Relaxed structures from a DFT study of the etch step *InF + HF(g) → *InF-F + H (on 1 As) (HF splitting its H-F bond; once the site has reacted with 1 HF) on bare In0.5Ga0.5As(110)

They can include metastable forms, forms that only their symmetry keeps from distorting, and reference structures, such as a clean host or a free molecule. Many lattices were held, and may come from another functional. Learned potentials proposed many of the starting structures, and made any amorphous part.

A slab (30 As, 1 F, 15 Ga, 1 H and 15 In atoms), relaxed in r2SCAN+rVV10 with the first 24 atoms held:
62
Lattice="10.1604 0 0 -0.0606 14.3474 0 0 0 25" pbc="T T F"
As 9.29 2.441 6
As 2.495 7.223 6.001
As 5.863 12.005 6.002
As 2.868 0.101 6.187
As 6.235 4.884 6.186
As 9.6 9.665 6.185
In 0.324 0.246 6.726
In 3.692 5.027 6.726
In 7.057 9.808 6.729
Ga 7.025 2.679 6.833
Ga 0.23 7.46 6.834
Ga 3.598 12.243 6.835
As 5.894 1.146 8.337
In 0.028 3.471 8.277
As 9.26 5.927 8.338
In 3.393 8.253 8.278
As 2.467 10.711 8.339
In 6.761 13.036 8.279
Ga 3.418 1.101 8.382
Ga 6.785 5.884 8.382
Ga -0.008 10.668 8.379
As 2.648 3.445 8.492
As 6.013 8.226 8.495
As 9.381 13.01 8.493
As 5.929 4.766 10.448
As 9.311 9.558 10.449
As 2.488 14.316 10.408
In 6.837 2.301 10.503
As 9.464 2.271 10.535
Ga 3.445 4.679 10.49
As 2.678 7.039 10.525
In 0.048 7.087 10.497
Ga 6.826 9.469 10.494
As 6.055 11.836 10.538
In 3.437 11.87 10.471
Ga 0.001 14.261 10.488
As 2.518 3.528 12.492
As 5.917 8.322 12.498
As 9.299 13.124 12.485
In 3.453 1.094 12.602
Ga 0.051 3.409 12.616
As 9.442 5.774 12.635
Ga 3.447 8.213 12.576
As 2.64 10.549 12.591
Ga 6.842 13.016 12.585
As 6.076 1.015 12.671
In 6.817 5.858 12.704
In 0.004 10.658 12.724
Ga 0.326 7.378 14.126
Ga 3.839 11.981 14.107
Ga 7.119 2.638 14.173
In 3.659 5.054 14.249
In 7.082 9.823 14.279
In 9.985 0.117 14.64
As 2.458 13.949 14.599
As 9.456 2.655 14.828
As 2.672 7.397 14.777
As 6.111 12.183 14.829
As 6.12 4.683 14.988
As 9.545 9.435 14.995
H 3.287 0.257 15.726
F 9.195 13.28 16.064

A slab (30 As, 2 F, 15 Ga, 2 H and 15 In atoms), relaxed in r2SCAN+rVV10 with the first 24 atoms held:
64
Lattice="10.1604 0 0 -0.0606 14.3474 0 0 0 25" pbc="T T F"
As 9.29 2.441 6
As 2.495 7.223 6.001
As 5.863 12.005 6.002
As 2.868 0.101 6.187
As 6.235 4.884 6.186
As 9.6 9.665 6.185
In 0.324 0.246 6.726
In 3.692 5.027 6.726
In 7.057 9.808 6.729
Ga 7.025 2.679 6.833
Ga 0.23 7.46 6.834
Ga 3.598 12.243 6.835
As 5.894 1.146 8.337
In 0.028 3.471 8.277
As 9.26 5.927 8.338
In 3.393 8.253 8.278
As 2.467 10.711 8.339
In 6.761 13.036 8.279
Ga 3.418 1.101 8.382
Ga 6.785 5.884 8.382
Ga -0.008 10.668 8.379
As 2.648 3.445 8.492
As 6.013 8.226 8.495
As 9.381 13.01 8.493
As 5.934 4.77 10.446
As 9.294 9.52 10.42
As 2.484 14.324 10.413
In 6.854 2.31 10.494
Ga 3.447 4.672 10.502
In 0.044 7.046 10.519
As 2.671 7.034 10.524
Ga 6.804 9.467 10.492
As 6.053 11.835 10.541
In 3.437 11.883 10.465
Ga -0.002 14.287 10.48
As 9.481 2.3 10.556
As 2.521 3.549 12.52
As 5.911 8.272 12.469
As 9.254 13.098 12.455
In 3.531 1.138 12.557
Ga 3.445 8.21 12.565
In 0.002 10.643 12.641
As 2.643 10.55 12.585
Ga 6.772 13.071 12.578
As 6.126 1.074 12.653
Ga 0.048 3.406 12.687
As 9.429 5.788 12.695
In 6.789 5.79 12.752
Ga 3.844 11.961 14.115
Ga 0.373 7.394 14.155
In 7.007 9.818 14.221
In 3.695 5.038 14.31
In 10.144 0.204 14.428
Ga 6.975 2.406 14.594
As 2.531 13.975 14.563
As 2.703 7.413 14.787
As 6.106 12.181 14.833
As 9.451 2.628 14.896
As 9.487 9.472 14.929
As 6.141 4.69 15.04
H 3.292 0.304 15.718
H 9.724 11.694 15.726
F 6.399 1.332 15.924
F 9.644 12.615 15.979

A slab (30 As, 2 F, 15 Ga, 2 H and 15 In atoms), relaxed in r2SCAN+rVV10 with the first 24 atoms held:
64
Lattice="10.1604 0 0 -0.0606 14.3474 0 0 0 25" pbc="T T F"
As 9.29 2.441 6
As 2.495 7.223 6.001
As 5.863 12.005 6.002
As 2.868 0.101 6.187
As 6.235 4.884 6.186
As 9.6 9.665 6.185
In 0.324 0.246 6.726
In 3.692 5.027 6.726
In 7.057 9.808 6.729
Ga 7.025 2.679 6.833
Ga 0.23 7.46 6.834
Ga 3.598 12.243 6.835
As 5.894 1.146 8.337
In 0.028 3.471 8.277
As 9.26 5.927 8.338
In 3.393 8.253 8.278
As 2.467 10.711 8.339
In 6.761 13.036 8.279
Ga 3.418 1.101 8.382
Ga 6.785 5.884 8.382
Ga -0.008 10.668 8.379
As 2.648 3.445 8.492
As 6.013 8.226 8.495
As 9.381 13.01 8.493
As 9.294 9.524 10.42
As 2.483 14.323 10.413
In 6.846 2.305 10.5
As 9.473 2.273 10.53
Ga 3.446 4.664 10.507
As 5.933 4.777 10.453
As 2.673 7.035 10.528
In 0.05 7.057 10.5
Ga 6.803 9.487 10.485
In 3.43 11.88 10.478
Ga -0.002 14.271 10.484
As 6.049 11.845 10.553
As 2.512 3.53 12.509
As 5.909 8.28 12.471
As 9.28 13.181 12.497
In 3.507 1.11 12.586
As 9.416 5.704 12.612
Ga 3.434 8.22 12.564
As 2.656 10.571 12.635
In 0.023 10.749 12.577
Ga 6.816 13.093 12.574
As 6.11 1.08 12.658
Ga 0.037 3.32 12.67
In 6.778 5.782 12.773
Ga 0.453 7.139 14.103
Ga 3.816 12.064 14.149
In 3.709 4.982 14.307
In 6.787 9.923 14.254
Ga 6.999 2.403 14.595
As 9.308 9.184 14.579
As 2.469 14.023 14.607
In 9.98 0.098 14.721
As 2.718 7.369 14.8
As 9.456 2.619 14.883
As 6.097 12.3 14.885
As 6.145 4.684 15.059
H 3.343 0.319 15.709
H 9.959 9.934 15.716
F 6.37 1.331 15.905
F 9.374 12.927 15.906

A slab (30 As, 2 F, 15 Ga, 2 H and 15 In atoms), relaxed in r2SCAN+rVV10 with the first 24 atoms held:
64
Lattice="10.1604 0 0 -0.0606 14.3474 0 0 0 25" pbc="T T F"
As 9.29 2.441 6
As 2.495 7.223 6.001
As 5.863 12.005 6.002
As 2.868 0.101 6.187
As 6.235 4.884 6.186
As 9.6 9.665 6.185
In 0.324 0.246 6.726
In 3.692 5.027 6.726
In 7.057 9.808 6.729
Ga 7.025 2.679 6.833
Ga 0.23 7.46 6.834
Ga 3.598 12.243 6.835
As 5.894 1.146 8.337
In 0.028 3.471 8.277
As 9.26 5.927 8.338
In 3.393 8.253 8.278
As 2.467 10.711 8.339
In 6.761 13.036 8.279
Ga 3.418 1.101 8.382
Ga 6.785 5.884 8.382
Ga -0.008 10.668 8.379
As 2.648 3.445 8.492
As 6.013 8.226 8.495
As 9.381 13.01 8.493
As 5.937 4.764 10.447
As 9.294 9.572 10.444
As 2.484 14.319 10.423
In 6.83 2.295 10.513
As 9.46 2.272 10.526
Ga 3.46 4.676 10.486
As 2.671 7.032 10.519
In 0.042 7.11 10.481
Ga 6.808 9.461 10.496
As 6.05 11.831 10.545
In 3.433 11.877 10.47
Ga -0.005 14.261 10.498
As 2.536 3.54 12.481
As 5.907 8.268 12.478
As 9.255 13.107 12.505
In 3.489 1.105 12.604
Ga 0.069 3.474 12.555
As 9.417 5.811 12.607
Ga 3.443 8.189 12.572
As 2.62 10.526 12.572
Ga 6.774 13.034 12.603
As 6.104 1.044 12.688
In -0.012 10.639 12.725
In 6.788 5.787 12.756
Ga 0.329 7.367 14.123
Ga 3.801 11.924 14.117
In 3.674 5.024 14.288
In 7.041 9.77 14.256
In 10.074 0.321 14.439
Ga 7.1 2.468 14.48
As 2.456 13.934 14.608
As 9.534 2.794 14.773
As 2.671 7.383 14.776
As 6.065 12.127 14.832
As 9.511 9.417 14.988
As 6.12 4.649 15.051
H 3.246 0.254 15.753
F 6.888 1.201 15.941
H 7.811 0.372 16.044
F 8.58 14.042 16.055

A slab (30 As, 2 F, 15 Ga, 2 H and 15 In atoms), relaxed in r2SCAN+rVV10 with the first 24 atoms held:
64
Lattice="10.1604 0 0 -0.0606 14.3474 0 0 0 25" pbc="T T F"
As 9.29 2.441 6
As 2.495 7.223 6.001
As 5.863 12.005 6.002
As 2.868 0.101 6.187
As 6.235 4.884 6.186
As 9.6 9.665 6.185
In 0.324 0.246 6.726
In 3.692 5.027 6.726
In 7.057 9.808 6.729
Ga 7.025 2.679 6.833
Ga 0.23 7.46 6.834
Ga 3.598 12.243 6.835
As 5.894 1.146 8.337
In 0.028 3.471 8.277
As 9.26 5.927 8.338
In 3.393 8.253 8.278
As 2.467 10.711 8.339
In 6.761 13.036 8.279
Ga 3.418 1.101 8.382
Ga 6.785 5.884 8.382
Ga -0.008 10.668 8.379
As 2.648 3.445 8.492
As 6.013 8.226 8.495
As 9.381 13.01 8.493
As 9.298 9.541 10.427
As 2.479 14.315 10.406
In 6.84 2.296 10.506
As 9.465 2.272 10.536
Ga 3.444 4.686 10.488
As 5.931 4.767 10.45
As 2.694 7.048 10.536
In 0.063 7.081 10.493
Ga 6.815 9.471 10.497
As 6.055 11.839 10.546
In 3.444 11.877 10.464
Ga -0.013 14.257 10.495
As 2.517 3.529 12.482
As 5.949 8.343 12.532
As 9.268 13.118 12.482
In 3.46 1.099 12.589
Ga 0.05 3.404 12.622
As 9.446 5.777 12.635
Ga 3.466 8.227 12.591
As 2.639 10.549 12.555
Ga 6.806 13.002 12.623
As 6.077 1.015 12.676
In 6.819 5.866 12.704
In 0.008 10.662 12.66
Ga 0.366 7.366 14.113
Ga 7.12 2.632 14.18
In 3.671 5.038 14.241
Ga 3.714 11.896 14.245
In 7.099 9.87 14.326
In 10.001 0.098 14.63
As 2.453 13.986 14.572
As 9.454 2.633 14.835
As 2.696 7.381 14.784
As 6.042 12.182 14.87
As 6.13 4.683 14.988
As 9.601 9.442 14.956
H 3.237 0.276 15.736
H 1.589 10.585 15.764
F 2.479 10.861 15.953
F 9.275 13.149 15.995
